With harmonic transition-state theory on r2SCAN+rVV10//rev-vdW-DF2, we obtain for the reaction Ti(N(CH3)2)3* → Ti(N(CH3)2)2* + N(CH3)2* on Si-terminated TiSi(210) (axes b < c < a) (remark: the same calculation in rev-vdW-DF2 missed its lab check on barriers) a log10 of the forward rate constant in s⁻¹ (200 °C) of 4.3, a log10 of the forward rate constant in s⁻¹ (300 °C) of 6.1, a log10 of the forward rate constant in s⁻¹ (400 °C) of 7.3 and a log10 of the backward rate constant in s⁻¹ (300 °C, per site at unit coverages) of 10.0.

With harmonic transition-state theory on RPBE//rev-vdW-DF2, we obtain for the surface reaction SiH3F_ads → SiH3_ads + F_ads on single-crystal W(110) (remark: it probably has a faster way to split) a log10 of the forward rate constant in s⁻¹ (200 °C) of 5.1, a log10 of the forward rate constant in s⁻¹ (300 °C) of 6.4, a log10 of the forward rate constant in s⁻¹ (400 °C) of 7.4, a log10 of the backward rate constant in s⁻¹ (300 °C, per site at unit coverages) of 9.9 and a log10 of the reaction probability per collision from the gas (300 °C) of 0.0.

With harmonic transition-state theory on rev-vdW-DF2, we obtain for *CNH2 → *CNH + *H on C54-TiSi2(111) (Si-terminated) (remark: this method missed its lab check on barriers) a log10 of the forward rate constant in s⁻¹ (200 °C) of 3.8, a log10 of the forward rate constant in s⁻¹ (300 °C) of 5.4 and a log10 of the forward rate constant in s⁻¹ (400 °C) of 6.5.

Calculations on the surface reaction CCHCH2CHCCH2CH2CHO_ads → CCHCH2CCCH2CH2CHO_ads + H_ads on single-crystal Ru(0001) with harmonic transition-state theory on rev-vdW-DF2 (remark: this method missed its lab check on barriers) yield a log10 of the forward rate constant in s⁻¹ (200 °C) of 12.5, a log10 of the forward rate constant in s⁻¹ (300 °C) of 12.7, a log10 of the forward rate constant in s⁻¹ (400 °C) of 12.8 and a log10 of the backward rate constant in s⁻¹ (300 °C, per site at unit coverages) of 5.9.

Calculations on the surface reaction Al(CH2CHCH2)Cl_ads → Al(CH2CHCH2)_ads + Cl_ads on NiAl(110), Al/Ni termination with harmonic transition-state theory on r2SCAN+rVV10//rev-vdW-DF2 (remark: the same calculation in rev-vdW-DF2 missed its lab check on barriers) yield a log10 of the forward rate constant in s⁻¹ (200 °C) of 6.4, a log10 of the forward rate constant in s⁻¹ (300 °C) of 7.6, a log10 of the forward rate constant in s⁻¹ (400 °C) of 8.4 and a log10 of the backward rate constant in s⁻¹ (300 °C, per site at unit coverages) of 11.1.

With harmonic transition-state theory on rev-vdW-DF2, we obtain for the reaction SiBr2I* → SiBr2* + I* on Si-terminated ZrSi2(021) (axes c < a < b) (remark: this method missed its lab check on barriers) a log10 of the forward rate constant in s⁻¹ (200 °C) of 12.1, a log10 of the forward rate constant in s⁻¹ (300 °C) of 12.1, a log10 of the forward rate constant in s⁻¹ (400 °C) of 12.1 and a log10 of the backward rate constant in s⁻¹ (300 °C, per site at unit coverages) of 4.5.

Calculations on the reaction SiI* → I* + Si* on Cu(111) with harmonic transition-state theory on RPBE//rev-vdW-DF2 (remark: the saddle is mainly another motion than the bond's breaking) yield a log10 of the forward rate constant in s⁻¹ (200 °C) of 8.6, a log10 of the forward rate constant in s⁻¹ (300 °C) of 9.3, a log10 of the forward rate constant in s⁻¹ (400 °C) of 9.8 and a log10 of the backward rate constant in s⁻¹ (300 °C, per site at unit coverages) of 9.9.

Calculations on AlClI_ad → AlI_ad + Cl_ad on Al-terminated γ-TiAl (110) with harmonic transition-state theory on r2SCAN+rVV10//rev-vdW-DF2 (remark: the same calculation in rev-vdW-DF2 missed its lab check on barriers; the slab's lower magnetic state isn't used) yield a log10 of the forward rate constant in s⁻¹ (200 °C) of 8.4, a log10 of the forward rate constant in s⁻¹ (300 °C) of 9.2, a log10 of the forward rate constant in s⁻¹ (400 °C) of 9.7 and a log10 of the backward rate constant in s⁻¹ (300 °C, per site at unit coverages) of 11.5.

With harmonic transition-state theory on optB88-vdW//rev-vdW-DF2, we obtain for the reaction Rh(acac)(CO)* → Rh(acac)* + CO* on Rh(211) (acac: acetylacetonate) (remark: the same calculation in rev-vdW-DF2 missed its lab check on barriers) a log10 of the forward rate constant in s⁻¹ (200 °C) of 8.1, a log10 of the forward rate constant in s⁻¹ (300 °C) of 8.8, a log10 of the forward rate constant in s⁻¹ (400 °C) of 9.3 and a log10 of the backward rate constant in s⁻¹ (300 °C, per site at unit coverages) of 8.0.

With harmonic transition-state theory on rev-vdW-DF2, we obtain for the surface step MoO2I2* + H* → MoO2I* + HI* on an Mo(110) slab carrying 10.7 preadsorbed H atoms per nm² (1.12 nm² cell) (remark: this method missed its lab check on clean surfaces' barriers; it may split as it lands; only an estimate, as no saddle converged; may be too fast, as any rise to the separated fragments isn't counted) a log10 of the forward rate constant in s⁻¹ (200 °C, per site at unit coverages) of -11.7, a log10 of the forward rate constant in s⁻¹ (300 °C, per site at unit coverages) of -7.3 and a log10 of the forward rate constant in s⁻¹ (400 °C, per site at unit coverages) of -4.2.

With harmonic transition-state theory on RPBE//rev-vdW-DF2, we obtain for the conversion of adsorbed Mo(NH2)Cl4 to adsorbed Mo(HCl)(NH)Cl3 on Mo/N-terminated β-Mo2N(001) a log10 of the forward rate constant in s⁻¹ (200 °C) of -2.4, a log10 of the forward rate constant in s⁻¹ (300 °C) of 0.4, a log10 of the forward rate constant in s⁻¹ (400 °C) of 2.4 and a log10 of the backward rate constant in s⁻¹ (300 °C) of 9.6.

Calculations on *TaHBr4 → *TaBr4 + *H on Al3Ta(110) (Al-terminated) with harmonic transition-state theory on rev-vdW-DF2 (remark: this method missed its lab check on barriers) yield a log10 of the forward rate constant in s⁻¹ (200 °C) of 7.7, a log10 of the forward rate constant in s⁻¹ (300 °C) of 8.6, a log10 of the forward rate constant in s⁻¹ (400 °C) of 9.2 and a log10 of the backward rate constant in s⁻¹ (300 °C, per site at unit coverages) of 8.4.

With harmonic transition-state theory on r2SCAN+rVV10//rev-vdW-DF2, we obtain for the reaction SiCl2N(C(CH3)(NCH3))(CH3)* → Me-amd* + SiCl2* on Sc/Si-terminated ScSi(010) (axes c < a < b) (Me-amd: N,N'-dimethylacetamidinate) (remark: the same calculation in rev-vdW-DF2 missed its lab check on barriers; the program warned about an electronic state; further bonds break past the saddle) a log10 of the forward rate constant in s⁻¹ (200 °C) of 10.2, a log10 of the forward rate constant in s⁻¹ (300 °C) of 10.6, a log10 of the forward rate constant in s⁻¹ (400 °C) of 11.0 and a log10 of the backward rate constant in s⁻¹ (300 °C, per site at unit coverages) of 1.2.

With harmonic transition-state theory on RPBE//rev-vdW-DF2, we obtain for the reaction SiHN(C(CH3)(NCH3))(CH3)* → SiN(C(CH3)(NCH3))(CH3)* + H* on Ni-terminated δ-Ni2Si(100) (axes b < a < c) (remark: the surface itself rearranges) a log10 of the forward rate constant in s⁻¹ (200 °C) of 13.0, a log10 of the forward rate constant in s⁻¹ (300 °C) of 13.1, a log10 of the forward rate constant in s⁻¹ (400 °C) of 13.1 and a log10 of the backward rate constant in s⁻¹ (300 °C, per site at unit coverages) of 10.1.

Calculations on the elementary step Ni(CH3N(CH3)CH2CHN(CH3)CH3)_ad → Ni_ad + CH3N(CH3)CH2CHN(CH3)CH3_ad on silicon-terminated NiSi2(111) with harmonic transition-state theory on rev-vdW-DF2 (remark: this method missed its lab check on barriers; an earlier saddle may be higher) yield a log10 of the forward rate constant in s⁻¹ (200 °C) of 4.2, a log10 of the forward rate constant in s⁻¹ (300 °C) of 5.8, a log10 of the forward rate constant in s⁻¹ (400 °C) of 7.0 and a log10 of the backward rate constant in s⁻¹ (300 °C, per site at unit coverages) of 7.0.

Calculations on the surface reaction CH3CH2CH2CH2_ads → CH3CH2CH2CH_ads + H_ads on RhAl(110), Al/Rh termination with harmonic transition-state theory on RPBE//rev-vdW-DF2 yield a log10 of the forward rate constant in s⁻¹ (200 °C) of 7.2, a log10 of the forward rate constant in s⁻¹ (300 °C) of 8.2, a log10 of the forward rate constant in s⁻¹ (400 °C) of 9.0 and a log10 of the backward rate constant in s⁻¹ (300 °C, per site at unit coverages) of 9.8.

Calculations on the surface reaction SiClF3_ads → SiF3_ads + Cl_ads on NiSi(111), Ni/Si termination with harmonic transition-state theory on RPBE//rev-vdW-DF2 (remark: the reactant is unbound in this method, so this means little) yield a log10 of the forward rate constant in s⁻¹ (200 °C) of 4.8, a log10 of the forward rate constant in s⁻¹ (300 °C) of 6.0 and a log10 of the forward rate constant in s⁻¹ (400 °C) of 6.9.

Calculations on the reaction SiH3I* → SiH2I* + H* on Si-terminated NbSi2(10-12) with harmonic transition-state theory on optB88-vdW//rev-vdW-DF2 (remark: the same calculation in rev-vdW-DF2 missed its lab check on barriers; it probably has a faster way to split; the saddle is mainly another motion than the bond's breaking) yield a log10 of the forward rate constant in s⁻¹ (200 °C) of 10.9, a log10 of the forward rate constant in s⁻¹ (300 °C) of 11.1, a log10 of the forward rate constant in s⁻¹ (400 °C) of 11.2 and a log10 of the reaction probability per collision from the gas (300 °C) of -0.4.

With harmonic transition-state theory on optB88-vdW//rev-vdW-DF2, we obtain for loss of one H atom from adsorbed CH3CCH2 to the surface, forming CH3CCH* and H*, on Al-terminated CuAl2(001) (θ phase) (remark: the same calculation in rev-vdW-DF2 missed its lab check on barriers) a log10 of the forward rate constant in s⁻¹ (200 °C) of 3.2, a log10 of the forward rate constant in s⁻¹ (300 °C) of 5.0, a log10 of the forward rate constant in s⁻¹ (400 °C) of 6.3 and a log10 of the backward rate constant in s⁻¹ (300 °C, per site at unit coverages) of 7.6.

With harmonic transition-state theory on RPBE//rev-vdW-DF2, we obtain for the reaction Mo(N(CH3)2)* + H* → Mo* + HN(CH3)2* on Si-terminated Mo5Si3(110) (remark: only an estimate, as no saddle converged) a log10 of the forward rate constant in s⁻¹ (200 °C, per site at unit coverages) of -4.4, a log10 of the forward rate constant in s⁻¹ (300 °C, per site at unit coverages) of -1.5, a log10 of the forward rate constant in s⁻¹ (400 °C, per site at unit coverages) of 0.6 and a log10 of the backward rate constant in s⁻¹ (300 °C, per site at unit coverages) of 13.1.

Calculations on the surface reaction CF3CHO_ads → CF3CO_ads + H_ads on single-crystal Ir(111) with harmonic transition-state theory on rev-vdW-DF2 (remark: this method missed its lab check on barriers; the saddle is mainly another motion than the bond's breaking) yield a log10 of the forward rate constant in s⁻¹ (200 °C) of 11.1, a log10 of the forward rate constant in s⁻¹ (300 °C) of 11.3, a log10 of the forward rate constant in s⁻¹ (400 °C) of 11.4, a log10 of the backward rate constant in s⁻¹ (300 °C, per site at unit coverages) of 5.3 and a log10 of the reaction probability per collision from the gas (300 °C) of 0.0.

With harmonic transition-state theory on RPBE//rev-vdW-DF2, we obtain for the decomposition of surface-bound Si3H8 to surface-bound SiH3SiH2 and SiH3 on silicon-terminated Mo3Si(110) (remark: an earlier saddle may be higher; it probably has a faster way to split) a log10 of the forward rate constant in s⁻¹ (200 °C) of 8.5, a log10 of the forward rate constant in s⁻¹ (300 °C) of 9.3, a log10 of the forward rate constant in s⁻¹ (400 °C) of 9.9 and a log10 of the reaction probability per collision from the gas (300 °C) of -1.6.

With harmonic transition-state theory on r2SCAN+rVV10//rev-vdW-DF2, we obtain for the reaction SiH2F* → SiHF* + H* on Si-terminated CoSi2(111) (remark: the same calculation in rev-vdW-DF2 missed its lab check on barriers) a log10 of the forward rate constant in s⁻¹ (200 °C) of 12.4, a log10 of the forward rate constant in s⁻¹ (300 °C) of 12.4, a log10 of the forward rate constant in s⁻¹ (400 °C) of 12.4 and a log10 of the backward rate constant in s⁻¹ (300 °C, per site at unit coverages) of 7.5.

Calculations on the surface reaction AlH2I_ads → AlH2_ads + I_ads on CoAl(110), Al/Co termination with harmonic transition-state theory on rev-vdW-DF2 (remark: this method missed its lab check on barriers; the saddle is mainly another motion than the bond's breaking) yield a log10 of the forward rate constant in s⁻¹ (200 °C) of 2.5, a log10 of the forward rate constant in s⁻¹ (300 °C) of 4.2, a log10 of the forward rate constant in s⁻¹ (400 °C) of 5.3, a log10 of the backward rate constant in s⁻¹ (300 °C, per site at unit coverages) of 3.2 and a log10 of the reaction probability per collision from the gas (300 °C) of 0.0.

With harmonic transition-state theory on r2SCAN+rVV10//rev-vdW-DF2, we obtain for the surface reaction Ti(C6H6)(NH3)_ads → Ti(C6H6)(NH2)_ads + H_ads on TiN(100), N/Ti termination (remark: the same calculation in rev-vdW-DF2 missed its lab check on barriers) a log10 of the forward rate constant in s⁻¹ (200 °C) of 9.7, a log10 of the forward rate constant in s⁻¹ (300 °C) of 10.2, a log10 of the forward rate constant in s⁻¹ (400 °C) of 10.6 and a log10 of the backward rate constant in s⁻¹ (300 °C, per site at unit coverages) of 2.6.

Calculations on the reaction CH3O* → HCHO* + H* on Ru/Si-terminated CsCl-type RuSi(110) with harmonic transition-state theory on rev-vdW-DF2 (remark: this method missed its lab check on barriers) yield a log10 of the forward rate constant in s⁻¹ (200 °C) of 2.2, a log10 of the forward rate constant in s⁻¹ (300 °C) of 3.9, a log10 of the forward rate constant in s⁻¹ (400 °C) of 5.1 and a log10 of the backward rate constant in s⁻¹ (300 °C, per site at unit coverages) of 8.3.

With harmonic transition-state theory on optB88-vdW//rev-vdW-DF2, we obtain for Pt(CH3)2* + H* -> Pt(CH3)* + CH4* on Pt (111) (remark: the same calculation in rev-vdW-DF2 missed its lab check on barriers) a log10 of the forward rate constant in s⁻¹ (200 °C, per site at unit coverages) of 3.8, a log10 of the forward rate constant in s⁻¹ (300 °C, per site at unit coverages) of 5.4, a log10 of the forward rate constant in s⁻¹ (400 °C, per site at unit coverages) of 6.5 and a log10 of the backward rate constant in s⁻¹ (300 °C, per site at unit coverages) of 4.4.

Calculations on the reaction SiIN(C(CH3)(NCH3))(CH3)* → Me-amd* + SiI* on Co/Si-terminated CoSi(100) (Me-amd: N,N'-dimethylacetamidinate) with harmonic transition-state theory on rev-vdW-DF2 (remark: this method missed its lab check on barriers; an adsorbate has partly split; close to its periodic image, so may depend on the cell's size) yield a log10 of the forward rate constant in s⁻¹ (200 °C) of 11.8, a log10 of the forward rate constant in s⁻¹ (300 °C) of 11.9 and a log10 of the forward rate constant in s⁻¹ (400 °C) of 11.9.

With harmonic transition-state theory on RPBE//rev-vdW-DF2, we obtain for the surface reaction AlCl(ads) + H(ads) → Al(ads) + HCl(ads) on Al-terminated RuAl(100) (remark: the path may rise further; only an estimate, as no saddle converged) a log10 of the forward rate constant in s⁻¹ (200 °C, per site at unit coverages) of -3.0, a log10 of the forward rate constant in s⁻¹ (300 °C, per site at unit coverages) of 0.0 and a log10 of the forward rate constant in s⁻¹ (400 °C, per site at unit coverages) of 2.2.

Calculations on the surface reaction MoBr* + H* → Mo* + HBr* on the Si-terminated tetragonal MoSi2(112) surface with harmonic transition-state theory on rev-vdW-DF2 (remark: this method missed its lab check on barriers) yield a log10 of the forward rate constant in s⁻¹ (200 °C, per site at unit coverages) of -13.9, a log10 of the forward rate constant in s⁻¹ (300 °C, per site at unit coverages) of -9.2, a log10 of the forward rate constant in s⁻¹ (400 °C, per site at unit coverages) of -5.9 and a log10 of the backward rate constant in s⁻¹ (300 °C, per site at unit coverages) of 11.3.

With harmonic transition-state theory on RPBE//rev-vdW-DF2, we obtain for *CHC → *C2 + *H on Al3Ti(110) (Al-terminated) a log10 of the forward rate constant in s⁻¹ (200 °C) of 3.0, a log10 of the forward rate constant in s⁻¹ (300 °C) of 4.8, a log10 of the forward rate constant in s⁻¹ (400 °C) of 6.1 and a log10 of the backward rate constant in s⁻¹ (300 °C, per site at unit coverages) of 8.3.

Calculations on the fragmentation of surface-bound [Al(N(CH3)2)2(acac)] into Al(N(CH3)2)2 and acac adsorbates on the aluminum/scandium-terminated (111) facet of Al3Sc (acac: acetylacetonate) with harmonic transition-state theory on optB88-vdW//rev-vdW-DF2 (remark: the same calculation in rev-vdW-DF2 missed its lab check on barriers; DFT didn't follow the whole path) yield a log10 of the forward rate constant in s⁻¹ (200 °C) of 4.2, a log10 of the forward rate constant in s⁻¹ (300 °C) of 5.8, a log10 of the forward rate constant in s⁻¹ (400 °C) of 6.9, a log10 of the backward rate constant in s⁻¹ (300 °C, per site at unit coverages) of 4.6 and a log10 of the reaction probability per collision from the gas (300 °C) of 0.0.